BaCd2Sb2 (Cmc21) / PET-OMat-S (machine-learned potential) / average volume per atom 32.6 Å3/atom
LaScY$_2$O$_6$ (P3m1, no. 156) / DFT (PBE) / electron effective mass m* 1.44 m_0
Al$_2$Cu (P$\bar{3}$m1, no. 164) / DFT (PBE) / ab-plane ρ × λ 8.733 10⁻¹⁶ Ω m² / ρλ along the c-axis 15.00 10⁻¹⁶ Ω m²
PbWO$_5$ (Pm, no. 6) / DFT (PBEsol) / average volume per atom 13.9 Å3/atom